DFT results

LiNbO3-type MnSnO3 / rigid-ion Morse (force field) (remark: without LO-TO splitting) / highest phonon wavenumber at q = 0 (without LO–TO splitting): 799 cm-1
chalcopyrite CuGaSe2, ε_biax = -0.75% in the (001) plane / DFT-LDA / strain energy: 0.708 meV/atom / average in-plane stress (tensile positive): -0.697 GPa
Hf2Ti3Mo3N8 [Pm], at 15 GPa / DFT (r2SCAN) / D(E) averaged from about 0.4 eV below to about 0.4 eV above EF: 0.353 states/eV per atom
ordered Ga0.5Al0.5P [Pm, No. 6], Pm ordering, 44% unlike pairs / PET-MAD-S 1.6 (machine-learned potential) / volume per atom: 20.4 Å³ per atom
O6 Si2 Sn1 [C222, No. 21], pressure: 4 GPa / PW91 / me*: 0.64 m₀
KLaScTaO6 [P4mm] / hybrid DFT (HSE06) / calculated energy band gap: 3.39 eV
Nb3 Se6 V1 [P6322, No. 182] / DFT (PBEsol) / D(E) averaged from about 0.4 eV below to about 0.4 eV above EF: 0.212 states/eV per atom / spin polarization around the Fermi energy: 61.94 % / max. atomic spin moment ms: 1.745 Bohr magnetons
Co2 Ni1 Ru1 [P4/mmm, No. 123] / DFT (PBE) (remark: doubtful) / magnetic moment per atom: 1.07 μ_B/atom
Bi1 Nb1 O6 Pb2 [P4/mmm, No. 123] / DFT (PBE) (remark: doubtful: it includes the strain energy of another functional's geometry) / heat of formation: -1.42 eV per atom
ordered Mg0.75Zn0.25O [Pm-3m, No. 221], pressure: 20 GPa / DFT (r2SCAN) / volume per atom: 8.6 Å³ per atom
Cu5 Ni1 Sn2 [Amm2, No. 38] / DFT (PBEsol) / density of states at the Fermi level: 0.384 states/eV per atom
B3 Cr1 Fe2 [Amm2, No. 38] / DFT (PBE) / magnetic moment per atom: 0.61 μ_B/atom
MnS [R-3m] / DFT (PBEsol) / max. atomic spin moment ms: 4.039 Bohr magnetons [experiment: MnS (α, Fm-3m): ordered moment = 5 μB (for Mn, low temperature, neutron diffraction)]
Hg3 S2 Se1 [P3m1, No. 156] / SevenNet-l3i5 (machine-learned potential) (remark: without LO-TO splitting) / highest phonon wavenumber at q = 0 (without LO–TO splitting): 258 cm-1
O5 Rb2 Zr2 [P4/mmm, No. 123] / SevenNet-l3i5 (machine-learned potential) / K0: 87 GPa
ordered ZnS0.5Se0.5 [P-4m2, No. 115], [100] axis strained uniaxially by -1.5% / SevenNet-l3i5 (machine-learned potential) / strain energy: 1.126 meV/atom / uniaxial stress (tension positive): -1.099 GPa